Calculated properties

According to TASK, interstitial-type H defect near the boundary of non-crystalline Al2O3 on non-crystalline InGaZnO4 (1.7 Å into the amorphous InGaZnO4 from interface 1, bonded to 1 O at charge +1, bonded to 2 In at charge -1) (remark: one site in one model; shallow levels aren't counted; its depth differs with its charge) has a stable charge state q at EF = EV (amorphous InGaZnO4) of 1 e and a stable charge state with the Fermi level at the conduction band minimum of a-InGaZnO4 of -1 e.

At the TASK level, V_O with added S near the a-SiO2/a-InGaZnO4 interface (model 2) (2.3 Å into the amorphous InGaZnO4 from interface 1) (remark: one site in one model; shallow levels aren't counted; includes a wider rearrangement of the stack) shows a stable charge state q at EF = EV (amorphous InGaZnO4) of 2 e and a stable charge state with the Fermi level at the conduction band minimum of a-InGaZnO4 of 0.00 e.